Cd2Mg2SSe3 [#156], -1% biaxial strain parallel to (11-20) by DD-r²SCANH → calculated band gap 2.94 eV
NaKTe [F-43m] by PET-MAD-S 1.6 (machine-learned potential) → longitudinal speed of sound in a polycrystal 3.056 km/s, transverse speed of sound in a polycrystal 1.552 km/s, elastic Debye temperature 152.8 K
TiNiCu [Cmcm] by PBEsol → density 7.604 g/cm³, mean distance to the nearest neighbour 2.516 Å, lattice constant a 2.651 Å, lattice constant b 13.35 Å, lattice constant c 4.198 Å, mean distance from the Ni site to its 10 nearest neighbours 2.551 Å
BeCaBaSb2 [#36], at a pressure of 0.5 GPa by HSE06 → volume 29.6 Å³/atom